reaction Zr(N(CH3)2)4* → Zr(N(CH3)2)3* + N(CH3)2* on Al-terminated D023-ZrAl3(110) by RPBE//rev-vdW-DF2 (remark: this method puts whole depositions too far uphill) -> reaction energy (each species adsorbed separately) -1.29 eV
indium gallium oxide (amorphous, 1 In per 5 Ga), Ga atom (bonded to 4 O; 2.32 Å from the defect) at interstitial H (charge -1; as H on metal; nearest metals Ga at 1.7 Å, In at 1.8 Å, Ga at 2.3 Å, In at 2.8 Å and Ga at 3.6 Å) by LAK on r2SCAN geometries (remark: such values missed their lab check; a learned potential made the glass; usually not the lowest form at this charge) -> quadrupole coupling C_Q of ⁷¹Ga 23.4 MHz
2-atom indium nucleus on the surface of monolayer MoSe2, energetically preferred flat adsorption geometry by r2SCAN+rVV10 -> shortest In-In distance within the cluster 3.17 Å, shortest distance to a surface Se atom 2.86 Å, net Bader charge on the cluster 0.68 e, net Hirshfeld spin moment on the cluster 1.0 μB, adhesion energy against the free cluster frozen in this shape (positive if bound) 1.35 eV
capacitor at V = 0 (film: wurtzite Ga0.67Sc0.33N (0001), both electrodes: RuAl (001) with Al termination), 8 cation monolayers (ML), ordered zigzag-chain arrangement of the rarer cation, CsCl-type RuAl lattice-matched to the film by strain, ideal abrupt interfaces, one domain, counting starts at the interface at the tail of P by r2SCAN+rVV10 (remark: not checked against measurements) -> out-of-plane polar cation-anion offset in cation plane 7 0.57 Å, out-of-plane polar cation-anion offset in cation plane 8 0.60 Å
monoclinic ZnGaInO4 (P2/m, #10), Ir substituting for Ga, Ga and Zn ordered in rows, charge 0, spin 1, about Cs symmetry, nucleus: In with 6 O at 2.16 to 2.25 Å, 3.72 Å from the atom with the most spin by HSE06 (remark: the isotropic part lacks core polarization) -> isotropic ¹¹⁵In hyperfine coupling a 2.99 MHz, axial ¹¹⁵In hyperfine coupling b (A∥ = a + 2b) 0.43 MHz
Ti-doped m-Hf0.75Zr0.25O2 (P21/c), 3.12 cat% Ti, unstressed, disorder represented by a single Hf23Zr8TiO64 quasirandom cell by r2SCAN+rVV10 (remark: not checked against measurements) -> Hill bulk modulus 185 GPa, Hill shear modulus 100 GPa
GaN, In substituting for Ga adjacent to Mn substituting for Ga, charge +2, spin 1, about C1 symmetry, nucleus: Ga with 4 N at 1.92 to 2.04 Å, 3.24 Å from the atom with the most spin, mean of 2 alike by PBEsol on HSE06 geometries -> quadrupole coupling eQVzz/h of ⁶⁹Ga 31.3 MHz, net spin on the atom (in its Voronoi cell) 0.010 electrons
short-circuited Ru(0001)/HfO2(111)/Ru(0001) capacitor with a polar Pca2_1 film, 6 cation planes thick, hcp Ru strained to fit the film, abrupt single-domain model, polarization counted from cubic fluorite, with 1/2 O added and 1/2 H added for each outermost cation at its top interface, polarized away from the top interface by RPBE on r2SCAN+rVV10 geometries (remark: not checked against measurements) -> out-of-plane electric field in the film (negative if it opposes the polarization) -1.3 MV/cm
rutile SnO2 (P42/mnm, #136), Mg substituting for Sn, M_tot = 2 μ_B at q = 0, M_tot = 1 μ_B at q = -1 by HISS (remark: such values missed their lab check) -> emission width at 0 K (electron capture at charge 0) 0.56 eV
anatase TiO2 (I41/amd) doped with F on 3.12% of the O sites (1.8×10²¹ cm⁻³), periodic neutral impurities, r2SCAN lattice of the undoped host, spin-orbit coupling neglected by TASK on r2SCAN geometries (remark: not checked against measurements) -> band velocity relative to the undoped band's (corrected for the array's band folding, at the Fermi surface) 0.96, spectral weight kept by the unfolded band (at the Fermi surface) 97 %, share of the band on F (at the Fermi surface) 0.1 %, share of the band on the replaced atom before doping (at the Fermi surface) 0.1 %
indium zinc oxide (amorphous, 1 In per 2 Zn), O atom (bonded to 2 In and 2 Zn; 2.88 Å from the defect) at interstitial H (charge -1; as H on metal; nearest metals Zn at 1.7 Å, Zn at 1.8 Å, In at 2.9 Å, Zn at 3.0 Å and Zn at 3.2 Å) by HSE06 on r2SCAN geometries (remark: such values missed their lab check; a learned potential made the glass; usually not the lowest form at this charge) -> quadrupole coupling C_Q of ¹⁷O 2.82 MHz
IrF6 + Ga(CH3)3 → Ir(CH3)F5 + Ga(CH3)2F (gas-phase ligand exchange) by ωB97M-V//ωB97X-D3(BJ) (remark: not checked against measurements; DFT didn't confirm the whole path; strong spin-orbit coupling is left out) -> transition-state enthalpy at 298 K (relative to the separated reactants, quartet path, step 2 of 2) -123.6 kJ/mol
bixbyite In2O3 (Ia-3), Cd on In's site, on the In site with 6 O neighbours at a mean 2.19 Å, net spin 1 μB at charge 0 and 0 μB at charge -1 by r²SCAN -> mass-weighted displacement ΔQ between the charge states (0/-1) 1.32 amu^½ Å, largest displacement of an atom between the charge states (0/-1) 0.09 Å
hexagonal SiC (4H, P6₃mc) containing 7.6×10²⁰ O atoms/cm³ in place of 1.56% of the Si atoms, periodic dopant array (neutral), hexagonal site, first shell 4 C, lattice not relaxed for doping (undoped r2SCAN), Cs point group at the site, without SOC by TASK on r2SCAN geometries (remark: not checked against measurements; another form is close in energy, and other methods may prefer it) -> theoretical mean energy of the second-lowest minority-spin impurity band in the gap (above the valence band edge) 2.52 eV, theoretical bottom of the second-lowest minority-spin impurity band in the gap (above the valence band edge) 2.45 eV, theoretical top of the second-lowest minority-spin impurity band in the gap (above the valence band edge) 2.68 eV, filling of the second-lowest minority-spin impurity band in the gap 0.0 %, share on O of the second-lowest minority-spin impurity band in the gap 11 %, share on O's neighbors of the second-lowest minority-spin impurity band in the gap 50 %
interstitial H near the interface of SiO2 on relaxed Si0.25Ge0.75(001), 1.8 Å into the Si0.25Ge0.75 from interface 2, bonded to 1 Ge + 1 Si at charge +1, bonded to 1 Si at charge -1 by r²SCAN (remark: one site in one model; one charge is only metastable; the same calculation in HSE06 missed its lab check) -> transition level above valence band of Si0.25Ge0.75 (+1/-1) -0.05 eV, transition level above valence band of Si0.25Ge0.75 (0/-1) -0.11 eV
Ru (P63/mmc), C-Cl pair (interstitial C and Cl off-centre on a vacant Ru site), 96-site supercell, 3.51 Å apart, sharing no host neighbours, C beside 6 Ru, Cl beside 3 Ru by r²SCAN -> displacement of Cl off the lattice site 0.55 Å
MgO, Ag substituting for Mg, charge 0, spin 1/2, about D4h symmetry by r2SCAN on HSE06 geometries -> net spin on all the Ag atoms 0.46 electrons, net spin on all the Mg atoms 0.01 electrons, net spin on all the O atoms 0.53 electrons
Mg/Si co-substituted wurtzite Al0.67Sc0.33N with cation-site fractions of 2.08% Mg and 2.08% Si, fully relaxed, single Al30Sc16SiMgN48 SQS, single domain by GGA-PBEsol (remark: the same calculation in r2SCAN+rVV10 missed its lab check) -> piezoelectric constant d33 29.3 pm/V, piezoelectric constant d31 -10.5 pm/V, piezoelectric constant d15 -2.6 pm/V, piezoelectric constant d33,f of a clamped film (along c) 14.42 pm/V
slab model of the orthorhombic Pca21 ZrO2 (001) surface (free-standing, 3 cation layers), polar direction c, 27 Å² surface cell with 1 H⁺ attached to the negative face and 1 OH⁻ to the positive face by one-shot HSE06 on r2SCAN+rVV10 orbitals and geometries (remark: not checked against measurements; the bare film is only metastable; sensitive to the arrangement of H) -> change in ionisation energy from the bare film (from the bulk band edge, mean of both faces) -0.40 eV
SiF2N(CH3)2(ads) → SiFN(CH3)2(ads) + F(ads) on Ti5Si3(0001) with mixed Si/Ti termination by harmonic transition-state theory on r2SCAN+rVV10//rev-vdW-DF2 (remark: the same calculation in rev-vdW-DF2 missed its lab check on barriers; run without spin, with rev-vdW-DF2's change with spin added; the program warned about an electronic state; the barrier may be too low, as DFT didn't follow the whole path) -> log10 of the forward rate constant in s⁻¹ (200 °C) 5.6, log10 of the forward rate constant in s⁻¹ (300 °C) 6.9, log10 of the forward rate constant in s⁻¹ (400 °C) 7.8, log10 of the backward rate constant in s⁻¹ (300 °C, per site at unit coverages) -0.7
indium gallium oxide (amorphous, 3 In per 1 Ga), Ga atom (with a share of the trapped electrons; neighbours O at 1.84, 1.90 and 1.99 Å; nearest metal In at 2.82 Å; 1.6 Å from the defect) at an O vacancy with one H 2.3 Å away (charge -1; as H on metal; the missing O was bonded to 4 In; the metals nearest to the vacant site are Ga at 1.6 Å, In at 2.2 Å, In at 2.3 Å, In at 2.6 Å and In at 3.7 Å) by r²SCAN (remark: a learned potential made the glass; it may ionize in a larger cell; metals trap two of the electrons, and in HSE06 such forms are almost never as stable as charge +1) -> gain of s electrons in the atom's sphere (relative to the same atom without the defect) 0.11
bilayer of H-MoSeTe (Te-Mo-Se from the bottom) on H-MoSeTe (Se-Mo-Te from the bottom) in AbA CbC stacking, site order: bottom to top, uppercase = anion by LDA (remark: not checked against measurements) -> theoretical band gap 1.23 eV
BH3 adsorbed on bare cubic TaN(100), distorted, coverage 0.65 per nm², intact by RPBE (remark: the same calculation in r2SCAN+rVV10 missed its lab check; the thin slab distorts; the surface is metastable, as it has a lower form) -> adsorption energy (against half a free B2H6 molecule) -1.14 eV
amorphous In-Zn oxide (In:Zn = 1:5), O atom (bonded to 1 In and 3 Zn; 3.30 Å from the defect) at interstitial H (charge -1; as H on metal; nearest metals In at 1.8 Å, Zn at 2.7 Å, In at 2.8 Å, Zn at 2.9 Å and Zn at 2.9 Å) by HSE06 on r2SCAN geometries (remark: such values missed their lab check; a learned potential made the glass; usually not the lowest form at this charge; includes a lasting rearrangement of the glass) -> quadrupole coupling C_Q of ¹⁷O -1.78 MHz